Calculated properties

Compound & Space group & Theory & Result \\
\hline
Bi2OSe2 & P4/nmm, tetragonal & r2SCAN with spin–orbit coupling & VB spin splitting 0.00 meV; linear spin-splitting coefficient for holes 0.00 eV Å; SOC-induced conduction-band spin splitting 0.00 meV; spin-splitting parameter α of the conduction band 0.00 eV Å \\
Cs2La2CeO6 & C2/m, monoclinic & r2SCAN with spin–orbit coupling & VB spin splitting 0.00 meV; linear spin-splitting coefficient for holes 0.00 eV Å; SOC-induced conduction-band spin splitting 0.00 meV; spin-splitting parameter α of the conduction band 0.00 eV Å \\
Cs2MgSe2 & Ibam, orthorhombic & r2SCAN with spin–orbit coupling & VB spin splitting 0.00 meV; linear spin-splitting coefficient for holes 0.00 eV Å; SOC-induced conduction-band spin splitting 0.00 meV; spin-splitting parameter α of the conduction band 0.00 eV Å \\
La3O4Br & Cmcm, orthorhombic & r2SCAN with spin–orbit coupling & VB spin splitting 0.00 meV; linear spin-splitting coefficient for holes 0.00 eV Å; SOC-induced conduction-band spin splitting 0.00 meV; spin-splitting parameter α of the conduction band 0.00 eV Å \\
CsKPdH4 & I-4m2 & r2SCAN with spin–orbit coupling & VB spin splitting 30 meV; SOC-induced conduction-band spin splitting 0.00 meV \\
Sr3Ir2H12 & P-3m1, trigonal & r2SCAN with spin–orbit coupling & VB spin splitting 0.00 meV; linear spin-splitting coefficient for holes 0.00 eV Å; SOC-induced conduction-band spin splitting 0.00 meV; spin-splitting parameter α of the conduction band 0.00 eV Å \\
C14H14N2O4S & P-1, triclinic & r2SCAN with spin–orbit coupling & VB spin splitting 0.00 meV; linear spin-splitting coefficient for holes 0.00 eV Å; SOC-induced conduction-band spin splitting 0.00 meV; spin-splitting parameter α of the conduction band 0.00 eV Å \\
KSb4F13 & I4/m, tetragonal & r2SCAN with spin–orbit coupling & VB spin splitting 0.00 meV; linear spin-splitting coefficient for holes 0.00 eV Å; SOC-induced conduction-band spin splitting 0.00 meV; spin-splitting parameter α of the conduction band 0.00 eV Å \\
beta-lanthanum pentaborate & - & r2SCAN with spin–orbit coupling & VB spin splitting 0.00 meV; linear spin-splitting coefficient for holes 0.00 eV Å; SOC-induced conduction-band spin splitting 0.00 meV; spin-splitting parameter α of the conduction band 0.00 eV Å \\
BaCaReN3 & P6_3/mmc, hexagonal & r2SCAN with spin–orbit coupling & VB spin splitting 0.00 meV; linear spin-splitting coefficient for holes 0.00 eV Å; SOC-induced conduction-band spin splitting 0.00 meV; spin-splitting parameter α of the conduction band 0.00 eV Å \\
Prussian blue analogue CdPd(CN)6 & - & r2SCAN with spin–orbit coupling & VB spin splitting 0.00 meV; linear spin-splitting coefficient for holes 0.00 eV Å; SOC-induced conduction-band spin splitting 0.00 meV; spin-splitting parameter α of the conduction band 0.00 eV Å \\
C13H15ClN2O4 & P-1, triclinic & r2SCAN with spin–orbit coupling & VB spin splitting 0.00 meV; linear spin-splitting coefficient for holes 0.00 eV Å; SOC-induced conduction-band spin splitting 0.00 meV; spin-splitting parameter α of the conduction band 0.00 eV Å \\
Sr2ScO3F & P4/nmm, tetragonal & r2SCAN with spin–orbit coupling & VB spin splitting 0.00 meV; linear spin-splitting coefficient for holes 0.00 eV Å; SOC-induced conduction-band spin splitting 0.00 meV; spin-splitting parameter α of the conduction band 0.00 eV Å \\
PTO & R-3, rhombohedral & r2SCAN with spin–orbit coupling & VB spin splitting 0.00 meV; linear spin-splitting coefficient for holes 0.00 eV Å; SOC-induced conduction-band spin splitting 0.00 meV; spin-splitting parameter α of the conduction band 0.00 eV Å \\
PbCeAg2Cl8 & P2/m, monoclinic & r2SCAN with spin–orbit coupling & VB spin splitting 0.00 meV; linear spin-splitting coefficient for holes 0.00 eV Å; SOC-induced conduction-band spin splitting 0.00 meV; spin-splitting parameter α of the conduction band 0.00 eV Å \\
PbMgCdCl6 & P-31c & r2SCAN with spin–orbit coupling & VB spin splitting 0.00 meV; linear spin-splitting coefficient for holes 0.00 eV Å; SOC-induced conduction-band spin splitting 0.00 meV; spin-splitting parameter α of the conduction band 0.00 eV Å \\
Ca3Ga2Ge4O14 & C2 & r2SCAN with spin–orbit coupling & VB spin splitting 5 meV; SOC-induced conduction-band spin splitting 0.00 meV \\
PbTiTeO6 & P-31c & r2SCAN with spin–orbit coupling & VB spin splitting 0.00 meV; linear spin-splitting coefficient for holes 0.00 eV Å; SOC-induced conduction-band spin splitting 0.00 meV; spin-splitting parameter α of the conduction band 0.00 eV Å \\
BaPt(CN)4·4H2O & C2/c, monoclinic & r2SCAN with spin–orbit coupling & VB spin splitting 0.00 meV; linear spin-splitting coefficient for holes 0.00 eV Å; SOC-induced conduction-band spin splitting 0.00 meV; spin-splitting parameter α of the conduction band 0.00 eV Å \\
K3TlBr4 & I4/mmm, tetragonal & r2SCAN with spin–orbit coupling & VB spin splitting 0.00 meV; linear spin-splitting coefficient for holes 0.00 eV Å; SOC-induced conduction-band spin splitting 0.00 meV; spin-splitting parameter α of the conduction band 0.00 eV Å \\
C14H10N2O2 & P-1, triclinic & r2SCAN with spin–orbit coupling & VB spin splitting 0.00 meV; linear spin-splitting coefficient for holes 0.00 eV Å; SOC-induced conduction-band spin splitting 0.00 meV; spin-splitting parameter α of the conduction band 0.00 eV Å \\
Na5SiP3 & P2_1/c, monoclinic & r2SCAN with spin–orbit coupling & VB spin splitting 0.00 meV; linear spin-splitting coefficient for holes 0.00 eV Å; SOC-induced conduction-band spin splitting 0.00 meV; spin-splitting parameter α of the conduction band 0.00 eV Å \\
MgGaAlTe2Se2 & P1, triclinic & r2SCAN with spin–orbit coupling & VB spin splitting 14 meV; linear spin-splitting coefficient for holes 0.17 eV Å; SOC-induced conduction-band spin splitting 0.00 meV; spin-splitting parameter α of the conduction band 0.15 eV Å \\
ordered Rb0.5K0.5C & Pnma, orthorhombic & r2SCAN with spin–orbit coupling & VB spin splitting 0.00 meV; linear spin-splitting coefficient for holes 0.00 eV Å; SOC-induced conduction-band spin splitting 0.00 meV; spin-splitting parameter α of the conduction band 0.00 eV Å \\